Computed values

| Compound | Space group | Case | experiment | Theory | Remark | Result |
|---|---|---|---|---|---|---|
| wurtzite AlP | P6_3mc, #186 | - | AlP (F-43m): formation enthalpy -0.863 eV/atom (298 K) | r²SCAN | - | formation energy -0.7 eV/atom |
| Cu4Al3 | R-3m, #166 | - | - | EAM (force field) | - | bulk modulus 84 GPa |
| Fe2ZrSi2 | I4/mmm | - | - | LDA | doubtful: it includes the strain energy of another functional's geometry | formation energy -0.7 eV/atom |
| ordered Si0.5Ge1.5N2O | P1, #1 | neutral H at an interstitial site (H_i), vs. pure elements, 30 atoms/cell | - | PBEsol | - | formation energy 1.9 eV |
| LaCu2In | Fm-3m | - | - | PBEsol | - | density of states within about 0.4 eV of the Fermi level 0.421 states/eV per atom |
| RuNiAl2 | - | (110) film, about 10 Å thick | - | PBE | - | theoretical band gap 0.0 eV |
| ordered Si0.5Ge0.5 | Cm, #8 | neutral Si self-interstitial (Si_i), Si-rich environment, 36 atoms per supercell | - | PBEsol | doubtful: it includes the strain energy of another functional's geometry | formation energy 2.9 eV |
| ordered In0.5GaAl0.5O3 | R3, #146 | neutral In antisite on the Al site (In_Al), vs. pure elements, 40 atoms/cell | - | PBEsol | - | formation energy 4.2 eV |